Calculated properties

cubic ReO3 (space group Pm-3m) was studied in Meep, on r2SCAN, where its extinction ratio of the wire grid at 193 nm equals 4.7 dB and its 193 nm transmittance as a wire-grid polarizer equals 33 %.
Within r2SCAN+U, scheelite-type lead molybdate (temperature: 300) is found to have a c-axis lattice thermal conductivity at 300 K from the Boltzmann transport equation with r2SCAN+U of 1.19 W/m-K. In experiments on PbMoO4 (I41/a), the thermal conductivity is 1.5 W/(m K) (along c).